Computed values

We ran r2SCAN meta-GGA on KLaGe4 (P-3m1) and found that its density is 4.96 g/cm³, its energy above competing phases is -15 meV/atom, its cohesive energy is 3.87 eV/atom and its states at Fermi level is 0.07 per eV per atom. We ran GGA-PBE on Sc3CuB (R-3c) and found that its net magnetic moment is 0.00 μB per atom. We ran G₀W₀@r2SCAN on Ta2H7SiAs3O18 (P1) and found that its least direct gap by G0W0 from r2SCAN is 6.78 eV and its excess of the least direct gap over the band gap by G0W0 from r2SCAN is 0.03 eV. We ran r2SCAN meta-GGA on W3NiB3 (Cmcm) and found that its root-mean-square Fermi velocity is 4.98 10⁵ m/s. When spinel MgSc2Se4 (Fd-3m) is calculated with r2SCAN+rVV10, the mean electron effective mass is 0.57 electron masses. When KMg2Au4 (I4/mmm) is calculated with GGA-PBE, the formation energy is -0.38 eV per atom. When Mo5Si3C (P63/mcm) is calculated with r2SCAN meta-GGA, the net magnetic moment is 0.00 μB per atom. When Cs2PbVBr6 (Fm-3m) is calculated with r2SCAN+U+rVV10, the largest atomic moment is 2.58 μB, the magnetisation is 0.00 T and the lead of parallel spins over the best other order is -1.5 meV per magnetic atom. When ScMo2 (Fd-3m) is calculated with r2SCAN meta-GGA, the volume is 18.1 Å³ per atom. We ran r2SCAN+rVV10 on La2Th3Sn3B (P6_3/mcm) and found that its density is 8.57 g/cm³, its energy above competing phases is 24 meV/atom, its cohesive energy is 5.61 eV/atom and its states at Fermi level is 0.49 per eV per atom. When Na2Ca(O2)2 (C2/m) is calculated with r2SCAN+rVV10, the density is 2.88 g/cm³, the energy above competing phases is 59 meV/atom and the cohesive energy is 3.88 eV/atom. When Li3AgS2 (Ibam) (gap: HSE06, wavelength: 589, thickness: 500) is calculated with an independent-particle absorption spectrum (r2SCAN+rVV10, shifted to HSE06's gap), the Abbe number is 16.2. When tetragonal AgInS2 is calculated with a calculation of effective masses (r2SCAN on HSE06's structure, without spin-orbit coupling), the hole mass in the lightest direction is 0.574 mₑ, the hole mass in the heaviest direction is 1.148 mₑ, the holes' distance to the next band at their edge is 0.18 eV and the mean mass of the heavier carrier is 0.86 mₑ. We ran r2SCAN meta-GGA on Ba2PbThO6 (R-3) and found that its formation energy is -2.79 eV per atom. When BaIrF (R-3m) is calculated with r2SCAN+rVV10 (remark: the magnetic order is undecided), the largest atomic moment is 0.39 μB, the magnetisation is 0.07 T, the size of the spin polarisation at Fermi level is 35 % and the lead of parallel spins over the best other order is -4 meV per magnetic atom. When MgVPt (F-43m) is calculated with GGA-PBE, the volume is 18.8 Å³ per atom. When CuMn2InS4 (Pm) is calculated with r2SCAN meta-GGA, the calculated band gap is 0.30 eV. We ran r2SCAN meta-GGA on K3TaO4 (P-62m) and found that its volume is 18.2 Å³ per atom. When OsSbS (P2_1/c) is calculated with r2SCAN meta-GGA, the density is 10.21 g/cm³, the energy above competing phases is -56 meV/atom and the cohesive energy is 4.87 eV/atom. Measurements on it find a density of 10.35 g/cm³ (arsenopyrite type, 298 K, X-ray density). We ran DD-r2SCANH with spin-orbit coupling on BiNbO4 (C2/c) and found that its calculated band gap is 3.78 eV. As measured, BiNbO4 (phase not stated) has a band gap of 3.5 eV. We ran r2SCAN meta-GGA on CaNiCu3Al (Amm2) and found that its net magnetic moment is 0.00 μB per atom. When Ni3Zn2Si4 (P-3m1) is calculated with r2SCAN meta-GGA, the share of sunlight that a flat surface absorbs is 32 %, the plasmonic quality −ε1/ε2 at 633 nm is 0.62, the reflectance at 633 nm is 52 %, the transmittance of daylight through a film 10 nm thick is 46 %, the contrast of the reflectance between polarisations at 633 nm is 6 points and the ratio of the second-greatest to the greatest of the three principal plasma energies is 1. We ran r2SCAN+rVV10 on CsSiBr3 (R-3m) and found that its formation energy is -1.07 eV per atom. We ran GGA-PBEsol on Ca2ThS3 (P-3m1) and found that its volume is 22.2 Å³ per atom. We ran r2SCAN+rVV10 on TlVO3 (Cm) (remark: without LO-TO splitting) and found that its highest zone-center phonon frequency is 919 cm⁻¹. We ran r2SCAN meta-GGA on Li2SiF6 (P321) and found that its density is 2.99 g/cm³, its energy above competing phases is -78 meV/atom and its cohesive energy is 4.84 eV/atom. In experiments on Li2SiF6 (P321), the density is 2.8 g/cm³ (hexagonal). We ran PBEsol, at 300 K with vibrations on Zr3C2 (R-3c) and found that its volume at 300 K with vibrations by PBEsol is 15.18 Å³ per atom. We ran HSE06 hybrid DFT on NaTlBa2Te4 (I-42m) and found that its calculated band gap is 1.43 eV. We ran G₀W₀@r2SCAN on La2TiO3S2 (Cm) and found that its calculated excess of the least direct gap over the band gap by G0W0, before the exciton is 0.15 eV. We ran HSE06 with spin-orbit coupling on K3TlPb4O6 (R3) and found that its Rashba coefficient of the valence edge in HSE06 is 0.07 eV Å, its overall share of the conduction edge's spins on one axis in HSE06 is 34 %, its excess of the least direct gap over the band gap with spin-orbit coupling in HSE06 is 0.01 eV, its overall share of the valence edge's spins on one axis in HSE06 is 47 % and its valley splitting of the valence edge in HSE06 is 0.000 meV. We ran r2SCAN meta-GGA on Zr4ON4 (I4/m) and found that its volume is 12.8 Å³ per atom. When Tl3CuO2 (C2/c) is calculated with BEEF-vdW, the density is 7.96 g/cm³.